Computed values

| crystal | space group | case | theory | remark | result |
|---|---|---|---|---|---|
| InAl3As3Sb | Cm | - | r2SCAN+D3(BJ) | - | hole effective mass (harmonic mean over directions) 0.211 m_e |
| Y2Ir3Zn | No. 166 | - | HISS | - | DOS near EF (about ±0.4 eV) 0.493 states/eV per atom |
| SrMgGa4(11-20) slab | No. 187 | 4.4 Å thick film | GGA-PBEsol | doubtful | DOS near EF (about ±0.2 eV) 0.772 states/eV per atom |
| WPt4Cu3 | No. 139 | - | BEEF-vdW | - | DOS near EF (about ±0.2 eV) 0.534 states/eV per atom |
| TaW3S5Se3 | No. 1 | neutral Se vacancy (site 1 of 3), supercell size: 24 atoms | r2SCAN+D3(BJ) | - | DOS near EF (about ±0.4 eV) 0.282 states/eV per atom |
| Nb3Rh | Pm-3n | Sn substituting for Rh, 1 in 8 | HISS | - | DOS near EF (about ±0.4 eV) 0.560 states/eV per atom |
| YbGa(1 1 0) slab | No. 221 | 12.4 Å thick film | MS-PBEl | - | DOS near EF (about ±0.2 eV) 0.447 states/eV per atom |
| Nb2Te | No. 129 | isolated sheet, number of layers: 1 | HSE06+D3(BJ) | - | theoretical electronic band gap 0.00 eV |
| ordered Sn0.5Ge0.5SSe | No. 156 | neutral Se-on-S antisite (next to 3 Ge), supercell size: 24 atoms | HSE06+D3(BJ) | - | theoretical widest gap in the density of states around EF 0.783 eV; theoretical ε(lowest unoccupied) − ε(highest occupied) 0.783 eV |
| InGa5P3As3 | P3m1 | Er substituting for In, 1 in 4 | HSE | - | total spin moment ms of the cell 3 μ_B; max. atomic spin moment ms 3.005 μ_B |
| Ir3CuZn4 | No. 139 | - | SG4 | doubtful: it includes the strain energy of another functional's geometry | E_form -0.14 eV/atom |
| CdI2 (cadmium iodide) | No. 166 | isolated sheet, number of layers: 1 | DFT-LDA | - | CBM effective mass 0.45 m_e |
| In2GaP3 | Pmm2 | Ge substituting for P (site 4 of 4), 1 in 12 | HSE | doubtful: it includes the strain energy of another functional's geometry | ΔE_sub 1.93 eV |
| ordered Hf0.5Zr0.25Ti0.25Te2 | - | neutral Hf vacancy in a sheet, supercell size: 36 atoms | r2SCAN+SOC | - | E_vac − EF 5.35 eV |
| WAgCu(1 1 0) slab | No. 107 | 13.5 Å thick film | HSE | - | theoretical electronic band gap 0.00 eV |
| Co6Ni3Cu | Amm2 | neutral Ni vacancy (next to 8 Co, 2 Cu and 2 Ni), 30-atom cell | r²SCAN | - | average outward relaxation of the first-neighbor shell around the defect -0.025 Å; maximum host-atom displacement 0.065 Å |